First-principles data

| Crystal | System | Functional | Remark | E$_{ads}$ of the molecule (negative = bound) [eV] |
|---|---|---|---|---|
| clean (110) surface of tungsten | tetrakis(dimethylamido)hafnium adsorbed on a full inhibitor layer of octylphosphonic acid (bound by OctPO3H2 → PC8H18O3* + ½ H2; 5.4 per nm²), less one molecule per cell,, supercell area of 1.48 nm² | r2SCAN+rVV10 | not checked against measurements; the reference layer relaxed to a lower form | -0.56 |
| Cu$_{2}$O(100) model of the Cu native oxide, with 5.6 bridging OH sites per nm² | HfCl4 adsorbed on a full inhibitor layer of acetic acid (bound by AcOH + OH* → C2H3O2* + H2O; 5.6 per nm²), supercell area of 1.43 nm² | optB88-vdW//r2SCAN+rVV10 | not checked against measurements | -1.64 |
| clean (110) surface of molybdenum | MoF6 adsorbed on a full inhibitor layer of butylphosphonic acid (bound by BuPO3H2 → PC4H10O3* + ½ H2; 5.9 per nm²), supercell area of 1.54 nm² | optB88-vdW//r2SCAN+rVV10 | not checked against measurements; the adsorbed precursor is ionized, so this holds only at about one per cell | -1.47 |
| clean (111) surface of iridium | (cyclopentadienyl)tris(dimethylamido)hafnium adsorbed, supercell area of 1.02 nm² | RPBE//r2SCAN+rVV10 | not checked against measurements; crowded by its periodic images; the adsorbed molecule has a nearly broken bond | 0.32 |
| amorphous Si3N4 with 4.3 NH2 and 4.3 NH per nm², carrying the product of N-H* + MoCp2H2 → N-MoH2(C5H5)* + CpH | H2 adsorbed, 1.16 nm² cell | optB88-vdW//r2SCAN+rVV10 | not checked against measurements; includes a rearrangement of the surface; one patch of a glass that a learned potential made; the slab has a lower form | -0.19 |
| amorphous HfO$_{2}$ with 6.7 OH/nm², functionalized by O-H* + WF$_{6}$ → O-WF$_{5}$* + HF | H2 adsorbed, supercell area of 1.19 nm² | ωB97M-V//r2SCAN+rVV10 | not checked against measurements; one patch of a glass that a learned potential made; the precursor's own reaction is doubtful | -0.16 |
| a-SiO$_{2}$ with a surface OH coverage of 4.1 per nm² | bis(hexafluoroacetylacetonato)copper adsorbed on a full inhibitor layer of (dimethylamino)trimethylsilane (bound by SiMe3(NMe2) + H* → SiC3H9* + C2H7N; 2.8 per nm²), less one molecule per cell,, supercell area of 1.45 nm² | optB88-vdW//r2SCAN+rVV10 | not checked against measurements; one patch of a glass that a learned potential made; the slab has a lower form | -1.30 |
| hydroxylated h-La$_{2}$O$_{3}$(0001) with 10.0 OH nm⁻² | bis(ethylcyclopentadienyl)ruthenium adsorbed on a full inhibitor layer of aniline (bound by aniline + OH* → C6H6N* + H2O; 3.3 per nm²), supercell area of 1.20 nm² | optB88-vdW//r2SCAN+rVV10 | not checked against measurements; the slab has a lower form; the surface has many forms, and lower ones may exist | -0.99 |
| hydroxylated monoclinic ZrO2(-111), with 4.5 bridging OH per nm², carrying the product of Mo(C6H6)2 → Mo(C6H6)* + C6H6 | H2 adsorbed, supercell area of 1.33 nm² | rev-vdW-DF2//r2SCAN+rVV10 | not checked against measurements; the precursor's own reaction is doubtful | -0.10 |
| amorphous Ta2O5 with 4.7 OH per nm², carrying the product of O-H* + Mo(NMe2)4 → O-Mo(NMe2)3* + HNMe2 (with further changes of bonds) | H2 adsorbed, supercell area of 1.27 nm² | HSE06-D3(BJ)//r2SCAN+rVV10 | not checked against measurements; one patch of a glass that a learned potential made; the precursor's own reaction is doubtful; the slab has a lower form | -0.17 |
| (0001) face of ruthenium with atomic oxygen adsorbed in one of every four hcp hollows (2×2 periodicity) | methoxo(methyl)bis(methylcyclopentadienyl)hafnium adsorbed, supercell area of 1.01 nm² | rev-vdW-DF2//r2SCAN+rVV10 | not checked against measurements; crowded by its periodic images | -1.31 |
| hydroxylated rutile SnO2(110), with 4.7 terminal OH and 4.7 bridging OH per nm² | MoCl5 adsorbed, 1.29 nm² cell | r2SCAN+rVV10 | not checked against measurements; includes a surface proton's move; sensitive to the slab's thickness | -2.03 |
| TiN(111) + 1 ML O (next-layer N sites) + 1/3 ML H (on O) | bis(ethylcyclopentadienyl)ruthenium adsorbed on a full inhibitor layer of trimethoxy(propyl)silane (bound by Si(nPr)(OMe)3 + H* → SiC5H13O2* + CH4O; 1.8 per nm²), less one molecule per cell,, supercell area of 1.62 nm² | optB88-vdW//r2SCAN+rVV10 | not checked against measurements | -1.73 |
| amorphous WO3 with 4.1 OH per nm² (a model of tungsten's native oxide), carrying the product of O-H* + Ru(dmpd)2 → O-Ru(dmpd)* + Hdmpd | H2 adsorbed, supercell area of 1.46 nm² | HSE06-D3(BJ)//r2SCAN+rVV10 | not checked against measurements; one patch of a glass that a learned potential made; the precursor's own reaction is doubtful | -0.59 |
| amorphous Al2O3 with 7.2 OH per nm² | MoCl5 adsorbed on a full inhibitor layer of trimethoxy(phenyl)silane (bound by SiPh(OMe)3 + H* → SiC8H11O2* + CH4O; 1.8 per nm²), less one molecule per cell,, 1.11 nm² cell | r2SCAN+rVV10 | not checked against measurements; one patch of a glass that a learned potential made; the slab has a lower form | -1.67 |
| clean (111) surface of copper | bis(2,4-dimethylpentadienyl)ruthenium adsorbed on a full inhibitor layer of butanethiol (bound by BuSH → C4H9S* + ½ H2; 6.1 per nm²), supercell area of 1.48 nm² | rev-vdW-DF2//r2SCAN+rVV10 | not checked against measurements | -0.38 |
| 4H-SiC(0001) with 1 ML of H (one atop each surface Si) | (1-ethyl-1,4-cyclohexadiene)(ethylbenzene)ruthenium adsorbed, supercell area of 0.98 nm² | HSE06-D3(BJ)//r2SCAN+rVV10 | not checked against measurements; crowded by its periodic images; on the hexagonally stacked one of this polytype's two terraces | -0.93 |
| Si(100)-(2×1), with one H on each dimer atom, carrying the product of MoOCl4 → MoOCl3* + Cl* (opening one of the surface's Si-Si bonds) | H2 adsorbed, 1.18 nm² cell | optB88-vdW//r2SCAN+rVV10 | not checked against measurements; the precursor's own reaction is doubtful | -0.08 |
| a-MoO$_{3}$ surface (4.1 OH nm⁻²) representing the native oxide of molybdenum | MoO2Cl2 adsorbed on a full inhibitor layer of ethanol (bound by EtOH + OH* → C2H5O* + H2O; 3.4 per nm²), less one molecule per cell,, supercell area of 1.46 nm² | optB88-vdW//r2SCAN+rVV10 | not checked against measurements; one patch of a glass that a learned potential made | -0.97 |
| clean (111) surface of platinum | (cyclopentadienyl)tris(dimethylamido)hafnium adsorbed, supercell area of 1.07 nm² | RPBE//r2SCAN+rVV10 | not checked against measurements; its electronic state is in doubt | 0.90 |
| hydroxylated wurtzite ZnO(0001) (5.6 bridging OH/nm²) | tricarbonyl(trimethylenemethane)ruthenium adsorbed on a full inhibitor layer of (dimethylamino)trimethylsilane (bound by SiMe3(NMe2) + H* → SiC3H9* + C2H7N; 2.8 per nm²), less one molecule per cell,, supercell area of 1.44 nm² | ωB97M-V//r2SCAN+rVV10 | not checked against measurements; the polar slab has an unscreened field | -0.90 |
| disordered RuO2 layer on Ru(0001), with 3.8 OH per nm² (a model of ruthenium's native oxide) | tetrakis(dimethylamido)hafnium adsorbed on a full inhibitor layer of acetylacetone (enol) (bound by Hacac + OH* → C5H7O2* + H2O; 2.5 per nm²), less one molecule per cell,, 1.57 nm² cell | r2SCAN+rVV10 | not checked against measurements; one patch of a glass that a learned potential made | -1.51 |